First-principles data

| Crystal | Case | Functional | Remark | Result |
|---|---|---|---|---|
| the reaction N2H4* → NH2NH* + H* on Ru(0001) precovered with 5.9 C2H5 per nm² | 1.02 nm² cell | harmonic transition-state theory on optB88-vdW//rev-vdW-DF2 | the same calculation in rev-vdW-DF2 missed its lab check on clean surfaces' barriers | log10 of the forward rate constant in s⁻¹ at 200 °C 8.8; log10 of the forward rate constant in s⁻¹ at 300 °C 9.6; log10 of the forward rate constant in s⁻¹ at 400 °C 10.2; log10 of the reverse reaction rate per site in s⁻¹ at unit coverages and 300 °C 0.9 |
| reaction Ru(dmbd)(CO)3* → Ru(dmbd)(CO)2* + CO* on Al-terminated RuAl(100) precovered with 1.9 CH3CH(CH2)CH3 per nm² | 1.61 nm² cell, dmbd: 2,3-dimethylbutadiene | harmonic transition-state theory on optB88-vdW//rev-vdW-DF2 | the same calculation in rev-vdW-DF2 missed its lab check on clean surfaces' barriers; the saddle has no imaginary mode on a rigid slab; may be too fast, as any rise to the separated fragments isn't counted | log10 of the forward rate constant in s⁻¹ at 200 °C 6.4; log10 of the forward rate constant in s⁻¹ at 300 °C 7.5; log10 of the forward rate constant in s⁻¹ at 400 °C 8.3 |
| the reaction N2H4* → NH2NH* + H* on Mo(321) precovered with 1.2 C6H6 per nm² | 1.67 nm² cell | harmonic transition-state theory on rev-vdW-DF2 | this method missed its lab check on clean surfaces' barriers | log10 of the forward rate constant in s⁻¹ at 200 °C 9.2; log10 of the forward rate constant in s⁻¹ at 300 °C 9.8; log10 of the forward rate constant in s⁻¹ at 400 °C 10.3; log10 of the reverse reaction rate per site in s⁻¹ at unit coverages and 300 °C -1.5 |
| the reaction IrO(Cp)* → IrO* + (Cp)* on Ir(211) | - | harmonic transition-state theory on r2SCAN+rVV10//rev-vdW-DF2 | the same calculation in rev-vdW-DF2 missed its lab check on barriers; an adsorbate's ring lies on the surface, and has nearly left its metal; no saddle, as the path falls straight to the products | log10 of the forward rate constant in s⁻¹ at 200 °C 13.0; log10 of the forward rate constant in s⁻¹ at 300 °C 13.1; log10 of the forward rate constant in s⁻¹ at 400 °C 13.1 |
| decomposition of surface-bound CH₃CH₂I to surface-bound C₂H₅ and I on Rh(111) with 3.0 coadsorbed PF₃ per nm² | 1.01 nm² cell | harmonic transition-state theory on r2SCAN+rVV10//rev-vdW-DF2 | the same calculation in rev-vdW-DF2 missed its lab check on clean surfaces' barriers; the slab's lower magnetic state isn't used | log10 of the forward rate constant in s⁻¹ at 200 °C 7.3; log10 of the forward rate constant in s⁻¹ at 300 °C 8.2; log10 of the forward rate constant in s⁻¹ at 400 °C 8.8; log10 of the reverse reaction rate per site in s⁻¹ at unit coverages and 300 °C -4.2 |
| reaction Ni(CH2CHCH2)(Cp)* → Ni(cyclo[CCHCHCHCH])(CH2CHCH2)* + H* on Al/Ni-terminated NiAl(110) precovered with 4.3 C2H5 per nm² | 0.94 nm² cell | harmonic transition-state theory on RPBE//rev-vdW-DF2 | the layer rearranges into a higher form than its reference, and a lower one may exist; may be too fast, as any rise to the separated fragments isn't counted; the reactant is unbound in this method, so this means little | log10 of the forward rate constant in s⁻¹ at 200 °C -8.1; log10 of the forward rate constant in s⁻¹ at 300 °C -4.6; log10 of the forward rate constant in s⁻¹ at 400 °C -2.2 |
| the reaction Si3H8* + F* → SiH3SiH2SiH2* + HF* on Si-terminated TaSi2(10-12) precovered with 15.7 F per nm² | 1.53 nm² cell | harmonic transition-state theory on r2SCAN+rVV10//rev-vdW-DF2 | the same calculation in rev-vdW-DF2 missed its lab check on clean surfaces' barriers; the surface itself rearranges; the layer rearranges into a lower form than its reference; an adsorbed state may be short-lived; it may split as it lands; the layer rearranges into a higher form than its reference, and a lower one may exist; the layer has a lower arrangement that the search missed; the barrier may be far too high, as the path may not begin at the reactant's lowest pose; the search may have missed a lower arrangement of the layer; may include a further rebuilding of the surface | log10(kf/s⁻¹) at 200 °C, per site at unit coverages -26.7; log10(kf/s⁻¹) at 300 °C, per site at unit coverages -19.8; log10(kf/s⁻¹) at 400 °C, per site at unit coverages -15.0 |
| MoBr₄* + SiH₃* → MoBr₃* + SiH₃Br* on Si-terminated h-MoSi₂(101̄1) | - | harmonic transition-state theory on r2SCAN+rVV10//rev-vdW-DF2 | the same calculation in rev-vdW-DF2 missed its lab check on barriers; the surface itself rearranges; the path's real top is probably higher; only an estimate, as no saddle converged; further bonds break past the saddle | log10(kf/s⁻¹) at 200 °C, per site at unit coverages 3.8; log10(kf/s⁻¹) at 300 °C, per site at unit coverages 5.4; log10(kf/s⁻¹) at 400 °C, per site at unit coverages 6.5; log10 of the reverse reaction rate per site in s⁻¹ at unit coverages and 300 °C 11.0 |